DFT results

MgCd<sub>3</sub>Te<sub>4</sub> (Amm2) | r2SCAN+rVV10 | energy above the convex hull 2 meV/atom | cohesive energy of the solid 2.62 eV atom⁻¹ | density 5.28 g/cc | E<sub>form</sub> (SOC) -0.635 eV atom⁻¹
SrTi<sub>2</sub>O<sub>5</sub> (C2) | DFT (r2SCAN) (remark: signs depend on the cell's orientation) | SHG tensor component d<sub>22</sub> -11.6 pm/V | SHG tensor component d<sub>16</sub> -2.30 pm/V | SHG tensor component d<sub>23</sub> -2.05 pm/V | SHG tensor component d<sub>14</sub> -0.06 pm/V
SnS<sub>2</sub> (tin(IV) sulfide) (R-3m) | r2SCAN+SOC | ratio of a-axis electrical conductivity to relaxation time at 900 K without doping 0.00071 ×10¹⁸ per Ω m s | intrinsic electrical conductivity in the c direction divided by the relaxation time at 900 K 0.00019 ×10¹⁸ per Ω m s
Ti<sub>2</sub>V<sub>4</sub>O<sub>9</sub> (P-3c1) | r2SCAN+U and HSE06 | static dielectric constant 22.5
Ag3VS4 (Pmn21), electrons | r2SCAN+SOC (remark: The undoped crystal's own electrons and holes change the coefficient by 10 μV/K or more up to 10¹⁸ per cm³ at 600 K and up to 10¹⁹ at 900 K, and the second set's often at heavier doping and lower temperature too. Those values, of which some even have their sign reversed, hang on the gap, and on giving electrons and holes the same relaxation time. r2SCAN usually makes a gap too narrow. HSE06 gives these bands a gap of 1.38 eV) | S at carrier concentration 1e+18 cm⁻³ and T = 300 K -708 uV/K | S at carrier concentration 1e+19 cm⁻³ and T = 300 K -510 uV/K | S at carrier concentration 1e+20 cm⁻³ and T = 300 K -312 uV/K | S at carrier concentration 1e+21 cm⁻³ and T = 300 K -122 uV/K
SnTa<sub>3</sub>S<sub>6</sub> (P6<sub>3</sub>/mcm), free holes | r2SCAN+SOC (remark: The undoped crystal's own electrons and holes change the coefficient by 10 μV/K or more up to 10²¹ per cm³ at 300 K, up to 10²¹ at 600 K and up to 10²¹ at 900 K, and the second set's often at heavier doping and lower temperature too. Those values hang on the overlap, and on giving electrons and holes the same relaxation time. r2SCAN can close a real gap. HSE06 gives these bands no gap) | S at carrier concentration 1e+18 cm⁻³ and T = 300 K 12 uV/K | S at carrier concentration 1e+19 cm⁻³ and T = 300 K 12 uV/K | S at carrier concentration 1e+20 cm⁻³ and T = 300 K 11 uV/K | S at carrier concentration 1e+21 cm⁻³ and T = 300 K 9 uV/K
SrBi3CuS6 (Pmc21), at 300 K | DFT (r2SCAN) | lattice thermal conductivity κ<sub>L</sub> of an individual 100 nm crystallite along the a axis 1.2 W/m·K | b-axis lattice thermal conductivity of a single 100 nm grain 0.63 W/m·K | phonon thermal conductivity in the c direction inside one 100 nm grain 0.44 W/m·K
BaGeOF<sub>4</sub> (Pbcm) | DFT (r2SCAN) | high-frequency edge of the phonon DOS 852 1/cm | highest zone-centre LO frequency 852 1/cm | average phonon frequency 307 1/cm | Debye temperature from the mean phonon frequency 589 K | largest frequency gap in the phonon band structure 52 1/cm | energy of zero-point lattice vibrations 57.1 meV/atom